First-principles data

[r2SCAN meta-GGA] hexagonal HfS [P6₃/mmc, No. 194]: formation energy = -1.57 eV atom⁻¹
[DFT (PBEsol)] cubic VCoGe [F4̄3m, No. 216]: formation energy = -0.44 eV atom⁻¹
[SevenNet-0 (machine-learned potential)] monoclinic C₄H₉As₇ [P2₁/m, No. 11] (remark: doubtful: it includes the strain energy of another functional's geometry): formation energy = 0.20 eV atom⁻¹
[r2SCAN meta-GGA] tetragonal MnIr₄Al₅ [P4/mmm, No. 123] (remark: doubtful: it includes the strain energy of another functional's geometry): formation energy = -0.90 eV atom⁻¹
[MACE-MPA-0 (machine-learned potential)] orthorhombic ZrV₅ [Cmmm, No. 65]: formation energy = 0.14 eV atom⁻¹
[r2SCAN meta-GGA] trigonal Sc₂GeTe [P3m1, No. 156]: formation energy = -1.07 eV atom⁻¹
[HSE06 hybrid DFT] tetragonal Nb₂Mn₄GeSi [P4/mmm, No. 123]: formation energy = 0.57 eV atom⁻¹
[PET-OMat-S (machine-learned potential)] Ni2CuAl4 [C2/m]: formation energy = -0.27 eV atom⁻¹
[r2SCAN-L] rhombohedral SnGeBi₄Se₈ [R3m, No. 160]: formation energy = -0.31 eV atom⁻¹
[r2SCAN meta-GGA] cubic NiZnAs [F4̄3m, No. 216]: formation energy = -0.25 eV atom⁻¹
[DFT (PBEsol)] tetragonal TaNi₆Si [P4/mmm, No. 123]: formation energy = -0.42 eV atom⁻¹
[HSE06 hybrid DFT] USi2 [Cmmm] (remark: doubtful: it includes the strain energy of another functional's geometry): formation energy = -0.25 eV atom⁻¹; vs observed: USi2 (phase not stated): formation enthalpy = -31.2 kcal/mol (298 K)
[DFT (PBEsol)] orthorhombic Cd₃SnS₂Se₂ [Pmm2, No. 25]: formation energy = -0.49 eV atom⁻¹
[r2SCAN meta-GGA] Hf3Zr2TiAg6 [Cmm2]: formation energy = -0.09 eV atom⁻¹
[PET-MAD-S 1.6 (machine-learned potential)] orthorhombic CdAlCl₅ [Immm, No. 71]: formation energy = -1.42 eV atom⁻¹
[HSE06 hybrid DFT] rhombohedral IrCo₂Ni₂Al₅ [R3m, No. 160] (remark: doubtful: it includes the strain energy of another functional's geometry): formation energy = -0.79 eV atom⁻¹